When the protonolysis reaction SiF(OCH3)3(g) + HF(g) → SiF2(OCH3)2(g) + CH3OH(g) is calculated with ωB97X-D3(BJ), the Si-F distance (new bond in the first product) is 1.58 Å, the Si-F Mayer bond order (new bond in the first product) is 1.16, the Hirshfeld charge on the Si in the first product is 0.60 e, the H-O distance (new bond in the second product) is 0.96 Å and the H-O Mayer bond order (new bond in the second product) is 0.98.